Calculated properties

Compound & Space group & System & Functional & Remark & Result \\
\hline
Σ35 (513)[11-2] symmetric tilt grain boundary in L12 Al3Sc & - & - & RPBE & not checked against measurements & grain boundary energy per unit area 0.875 J/m^2 \\
mono-H-terminated Si(110), one H per top-layer Si & - & removal of one surface atom as SiH(g), 1.25 nm² cell & rev-vdW-DF2//r2SCAN+rVV10 & not checked against measurements; an upper bound & energy cost of removal at the easiest site found, with any ligands abstracted from the surface 5.85 eV \\
InGaZnO4 (IGZO) & P2/m & In vacancy, Ga and Zn ordered in rows, charge -3, on the In site with 6 O at 2.15 to 2.21 Å, atom: Zn with 5 O at 1.88 to 2.39 Å, 3.5 Å from the defect & r2SCAN & - & ground-state partial charge on zinc from Bader analysis 1.32 e; Bader charge difference Δq of Zn (defective minus pristine crystal) -0.01 e \\
gas-phase dissociative ionization e⁻ + Zn(NMe2)2 → Zn(NMe2) + NMe2⁺ + 2 e⁻ & - & - & PBE0-D3(BJ)//ωB97X-D3(BJ) & not checked against measurements; a ground state's spin is unsure; the ion is taken intact, though it has a lower isomer & thermochemical onset at 0 K 11.50 eV \\
uncovered amorphous HfO2 surface & - & reaction Hf* + 4 CH3COOH(g) → Hf vacancy holding 4 H + Hf(CH3COO)4(g) at a top Hf atom (originally bonded to 5 O), 1.19 nm² cell & HSE06-D3(BJ)//r2SCAN+rVV10 & r2SCAN+rVV10 missed its lab check on which materials etch; one patch of a glass that a learned potential made & overall energy of reaction per atom etched -3.25 eV \\
Mo & Im-3m & free-standing 1.1 nm thick (100) film, 7 atomic layers, with 10.1 F atoms/nm² adsorbed in an ordered layer on the top face, 300 K, current along [001] & RPBE on rescaled r2SCAN geometries & not checked against measurements & ballistic Landauer conductance per width 13.2 G₀/nm; G_ballistic/A 0.921 ×10¹⁵ S/m²; ballistic G/A as a fraction of the bulk value 0.739; electrical conductivity normalized to the bulk value for the same constant relaxation time 0.439 \\
CH3C(CH3)CH3 adsorbed on Si-terminated tetragonal WSi2(112) & - & - & RPBE//rev-vdW-DF2 & the same calculation in rev-vdW-DF2 missed its lab check & formation energy referenced to gas-phase CH4 and H2 2.53 eV \\
a-SiO2 slab with 4.1 surface OH per nm² & - & MoF6 adsorbed on a full inhibitor layer of (dimethylamino)trimethylsilane (bound by SiMe3(NMe2) + H* → SiC3H9* + C2H7N; 2.8 per nm²), less one molecule per cell,, 1.45 nm² cell & transition-state theory on r2SCAN+rVV10 & not checked against measurements; one patch of a glass that a learned potential made; the slab has a lower form; with estimated vibrations & common logarithm of k_des in s⁻¹ for the molecularly adsorbed species leaving intact at 250 °C 12.7 \\
AuAl2 (purple gold) & Fm-3m & fluorite-type structure, in tension along [110], other stresses relaxed & r2SCAN & - & [001] lateral strain at a longitudinal tensile strain of 1% -0.6 %; [001] lateral strain at a longitudinal tensile strain of 2.5% -1.3 %; [001] lateral strain at a longitudinal tensile strain of 5% -2.3 %; [001] lateral strain at a longitudinal tensile strain of 7.5% -3.1 %; [001] lateral strain at a longitudinal tensile strain of 10% -3.9 %; [001] lateral strain at a longitudinal tensile strain of 12.5% -4.5 % \\
Si3Ge (P-4m2) with B on 3.12% of the Ge sites (3.8×10²⁰ cm⁻³) & - & ordered alloy, periodic array of neutral dopants, at the undoped r2SCAN lattice, no spin-orbit coupling & r2SCAN & not checked against measurements & doping-induced valence band edge shift (aligned at the host cores) 0.034 eV; spectral weight retained by the valence band edge 99 %; B contribution to the valence band maximum 1.1 %; host-core-aligned shift of the conduction band minimum (CBM) with doping 0.038 eV; remaining spectral weight at the bottom of the conduction band 98 %; projection of the CBM state onto B 0.3 % \\
bare Ir(111) & - & surface Ir atom (bonded to H and 9 Ir; level with the adsorbate-free surface's top heavy atom; one of 2 alike) beside reacted SiH3Cl (split into ClSi (on Ir) and 3 × H (on Ir)), coverage 0.98 per nm² & r2SCAN on r2SCAN+rVV10 geometries & other products may be lower & initial-state Bader charge of Ir (no core hole) -0.03 e; Bader charge on Ir in the core-hole state, including the charge of the hole -0.18 e \\
Al2La & Fd-3m & N at an interstitial site & PBEsol & not checked against measurements & formation energy above that of the most favorable N site, at the Al-rich extreme where the formation energy of a native defect falls to zero 0.00 eV; formation energy above that of the most favorable N site, at the La-rich extreme where the formation energy of a native defect falls to zero 0.00 eV; formation energy above that of the most favorable N site, for chemical potentials at the middle of their allowed range 0.00 eV \\
Si nitride Si-N scission by HF (Si(NH2)2F-NHSiH3 cluster, aqueous phase) & - & 3 further explicit waters, etchant at 1 mol/L, associative path & ωB97M-V/SMD//B3LYP-D4 & this method missed its lab check & electronic energy of the product complex relative to the isolated reactants -188.1 kJ mol⁻¹ \\
H2O2-induced oxidation in water of the Ge–Si linkage in a Ge(SiH3)(OH)2–SiH3 cluster representing SiGe & - & 1 further explicit water, etchant at 1 mol/L, multistep oxidation & DLPNO-CCSD(T)/CBS//B3LYP-D4 plus ωB97M-V/SMD solvation & this method missed its lab check & free energy of the product complex with respect to the isolated reactants at 25 °C -447.3 kJ mol⁻¹ \\
decomposition of adsorbed CCC to adsorbed C2 and adsorbed atomic carbon on Si-terminated NiSi2(111) & - & - & r2SCAN+rVV10//rev-vdW-DF2 & not checked against measurements & reaction energy at infinite separation of the adsorbed species 1.18 eV \\
Na + Al system (two neutral atoms in free space) & - & lowest electronic state found, relative to the separate atoms & scalar-relativistic PBE0 & not checked against measurements & interaction energy at a separation of 1.4 Å 9.053 eV; interaction energy at a separation of 1.5 Å 6.816 eV; interaction energy at a separation of 1.6 Å 5.161 eV; interaction energy at a separation of 1.8 Å 2.914 eV; interaction energy at a separation of 2 Å 1.504 eV; interaction energy at a separation of 2.2 Å 0.468 eV \\